Calculated properties

According to r2SCAN+U, Al2MgO6V [P1] has a vibrational free energy (50 K) of 83 meV/atom, a vibrational free energy (100 K) of 83 meV/atom, a vibrational free energy (200 K) of 79 meV/atom, a vibrational free energy (298 K) of 69 meV/atom, a vibrational free energy (600 K) of 6 meV/atom and a vibrational free energy (1000 K) of -131 meV/atom.